DFT results

Bi₄Sb₄S₆Te₅Se [No. 6] was studied in PBE+D3(BJ), where its density equals 6.631 g/cm³, its mean distance to the nearest neighbour equals 2.826 Å, its lattice constant a equals 7.132 Å, its lattice constant b equals 4.114 Å, its lattice constant c equals 19.20 Å and its β of the conventional cell equals 97.16 °. Neutral Co on the Si site (10-fold site) in CoNiSi₄ [No. 166] (24-atom supercell) was studied in PBEsol, where its density of states within about 0.4 eV of the Fermi level equals 0.356 states/eV per atom, its spin polarisation near the Fermi level equals -6.38 %, its net spin moment of the cell equals 1.638 μB and its largest spin moment on one atom equals 1.138 μB. Within PBEsol, P-site As in Nb₂CP MAX phase (on 1 of 8 sublattice sites) is found to have a substitution energy of 0.67 eV. Within HSE06, galena (lead sulfide) [No. 225] is found to have a computed smallest direct gap of 1.009 eV. Experiment gives it a smallest direct gap of 0.41 eV (rocksalt, 300 K, direct).